{"formula": "Ti2NiPtGe2", "sg": "#115", "xc": "DFT-r2SCAN", "density [g/cm³]": 8.447, "mean distance to the nearest neighbour [Å]": 2.476, "mean distance from Pt to its 8 nearest neighbours [Å]": 2.559, "mean distance from Ni to its 8 nearest neighbours [Å]": 2.461}
{"formula": "Pb5S3Se2", "sg": "C2/m", "xc": "PET-OMAD-S (machine-learned potential)", "lowest optical phonon at the zone centre (negative if imaginary) [cm⁻¹]": 36.31}
{"formula": "Cu2PbTe3", "sg": "#8", "xc": "DFT-PBEsol", "volume [Å³/atom]": 28.9}
{"formula": "potassium diiodoaurate(I)", "sg": "#194", "xc": "DFT-PBEsol", "shear modulus (Hill average) [GPa]": 1.11, "Young's modulus (Hill average) [GPa]": 3.18, "elastic constant C11 [GPa]": 7.71, "elastic constant C12 [GPa]": 5.30, "elastic constant C13 [GPa]": 7.66}